Computed values

Q: What does PET-OMat-S (machine-learned potential) give for NbWO₄ in P2₁/c, #14 (P = 4 GPa)?
A: The cell volume per atom is 11.3 A^3/atom.